Computed values

* Ca3AlGa2Si2TaO14 in C2: HSE Γ-point frequency of the computational cell's topmost phonon branch 1008 1/cm, ΔE_mix vs. P321 Ca3Ga3Si2TaO14 and P321 Ca3Al3Si2TaO14 0.421 meV/atom